DFT results

| formula | symmetry | case | theory | remark | ionization potential (IP) [eV] |
|---|---|---|---|---|---|
| Cd1 Sb1 Tl1 | - | thin (010)-oriented layer, thickness t ≈ 10 Å | r²SCAN | - | 4.16 |
| MgPbSSe | P-6m2 | (11-20) surface, 10.0 Å film | LDA | - | 5.27 |
| Fr4RbBr5 | Immm | (100) surface, 10.2 Å film | r²SCAN | - | 5.51 |
| Cd1 Pb3 Se1 Te3 | Cm | (010) surface, film thickness 11.0 Å | LDA | - | 4.70 |
| In1 Na5 O4 | Pmmn | (001) surface, film thickness 10.9 Å | PBEsol | - | 4.42 |
| Cu2 Ge1 S2 Se1 | Imm2 | (010) surface, film thickness 16.8 Å | HISS | - | 5.55 |
| K1 Sb1 Zn1 | P6̄m2 | (112̄0) surface, film thickness 6.7 Å | HSEsol | - | 4.10 |
| Al5P4Sb | I-4 | (100) surface, 4.4 Å film | HISS+SOC | - | 5.58 |
| KSbF6 | Fm-3m | (001) surface, 13.6 Å film | LDA | - | 9.85 |
| silicon monotelluride (SiTe) | Cmc2₁ | 2D sheet, layer count 1 | r2SCAN+D4 | - | 4.61 |
| K1 Rh1 Se2 | R3m | (112̄0) surface, film thickness 7.7 Å | PBEsol | - | 3.67 |
| Bi1 Cu1 Sr1 | P6̄m2 | (112̄0) surface, film thickness 13.6 Å | r²SCAN | - | 3.38 |
| Cl6 Re1 Tl2 | Fm3̄m | (111) surface, film thickness 11.2 Å | BLYP | not the ground state | 5.19 |
| In1 S3 Si1 | P3̄1m | 2D sheet, N = 3 layers | LDA | - | 6.42 |
| S2 Sc2 Te1 | Immm | (010) surface, film thickness 12.6 Å | HISS | - | 6.11 |
| NbSe2Cl2 | P-1 | sheet, 1 layer | r2SCAN+D3(BJ) | - | 5.51 |
| Au1 Sb1 Se3 Sr1 | P2₁/m | (010) surface, film thickness 6.0 Å | HISS | - | 5.40 |
| GdNbO4 | P2/c | (001) surface, 10.6 Å film | PBEsol | - | 7.10 |
| Zn2HfO4 | Pbam | (010) surface, 9.6 Å film | PBEsol | - | 6.02 |
| Li2 Ra1 Se4 Sn1 | I4̄2m | (100) surface, film thickness 7.1 Å | PBEsol | - | 5.96 |
| CdInSbSe | - | (11-20) film, about 9 Å thick (on the ordered crystal's own axes), with Bi for the outermost Sb | PBEsol | - | 4.81 |
| B1 C1 Na1 | P6₃/mmc | (112̄0) surface, film thickness 5.6 Å | LDA | - | 3.23 |
| H4 K2 Mg1 | I4/mmm | (001) surface, film thickness 20.1 Å | PBEsol+D3(BJ) | - | 3.51 |
| BaSiTe3 | P-1 | (100) surface, 22.6 Å film | SCAN+rVV10 | - | 4.85 |